First-principles data

m-HfO2 (010) slab in vacuum (P21/c, 5 cation layers), clean slab | one-shot HSE06 on r2SCAN+rVV10 orbitals and geometries (remark: not checked against measurements; it may have no barrier to the lower form; only metastable; the k-mesh can miss a band edge) | surface ionization potential on the side where the vacuum level lies higher 8.59 eV | ionization potential (IP) at the face with the lower vacuum level 8.52 eV | electron affinity χ on the side with the higher vacuum level 3.52 eV | electron affinity χ at the face with the lower vacuum level 3.44 eV | calculated E_gap (counting any surface states) 5.07 eV
unsupported 8-cation-layer (110) slab cleaved from ferroelectric o-Hf0.5Zr0.5O2 (Pca21), polarization along c, alternating Hf/Zr cation planes, biaxially strained by +1.5%, bare surfaces | one-shot HSE06 on r2SCAN+rVV10 orbitals and geometries (remark: not checked against measurements; the k-mesh can miss a band edge) | VBM depth below the mean vacuum level of the two faces 6.74 eV | electron affinity averaged over both surfaces 1.43 eV | calculated E_gap (counting any surface states) 5.30 eV
freestanding (010)-oriented antipolar Pbca ZrO2 thin film with a thickness of 5 cation layers, Miller indices referred to a 10.1 × 5.3 × 5.1 Å cell, clean surface | r2SCAN+rVV10 (remark: the same calculation in HSE06 missed its lab check; the k-mesh can miss a band edge) | average bulk-referenced IP of the two surfaces 8.93 eV